{"formula": "Ag3Cu3Sn2", "sg": "R3m", "case": "at 4.5 GPa", "xc": "PET-OMat-S (machine-learned potential)", "volume [Å³ per atom]": 16}
{"formula": "Be2Cd3Se3Te2", "sg": "R3m", "xc": "PET-OMat-S (machine-learned potential)", "lowest optical phonon at the zone centre (negative if imaginary) [cm⁻¹]": 22.95}
{"formula": "ZnTiGa2", "sg": "P4/mmm", "xc": "TM", "formation energy [eV per atom]": -0.5}
{"formula": "MoW2Se3Te3", "sg": "P3m1", "xc": "DFT-LDA", "density of states within about 0.2 eV of the Fermi level [states/eV per atom]": 0.380}
{"formula": "PbHf5C3Ge3", "sg": "P3m1", "xc": "DFT (PBEsol)", "formation energy [eV per atom]": 0.0}
{"formula": "V4Pt3Co", "sg": "P4/mmm", "xc": "DFT (r2SCAN)", "density of states within about 0.2 eV of the Fermi level [states/eV per atom]": 1.332}
{"formula": "C6H4BrNO3", "sg": "P21/c", "case": "at 1 GPa", "xc": "rVV10", "remark": "doubtful", "electron effective mass [electron masses]": 2.04}
{"formula": "BiAsTe", "sg": "Pnma", "xc": "hybrid DFT (HSE06)", "calculated smallest direct gap [eV]": 0.693}